When substitutional gallium on the boron site in rhombohedral CaB2SiO6 (R-3) (25% Ga substitution) is calculated with HSE06 hybrid DFT, the theoretical widest gap near the Fermi level is 6.085 eV and the theoretical gap between filled and empty levels is 6.085 eV.

We ran HSE06 hybrid DFT on a neutral sulfur monovacancy (site 3 of 5) in trigonal Zn6Cd2S5Se3 (P3m1) (48 atoms per supercell) and found that its theoretical widest gap near the Fermi level is 1.793 eV and its theoretical gap between filled and empty levels is 1.793 eV.